Compound	System	Method	Remark	¹⁷O quadrupole coupling constant (C_Q) [MHz]	Electric field gradient asymmetry parameter
a-InGaZnO4 (cooling rate 270 K/ps)	O atom (bonded to 1 Ga and 3 Zn; 3.13 Å from the defect) at an O vacancy (charge +2; the missing O was bonded to 2 In and 2 Zn; nearest metals In at 2.2 Å, In at 2.4 Å, Zn at 2.7 Å, Zn at 2.9 Å and Zn at 3.1 Å)	r2SCAN meta-GGA	such values missed their lab check; a learned potential made the glass	1.75	0.41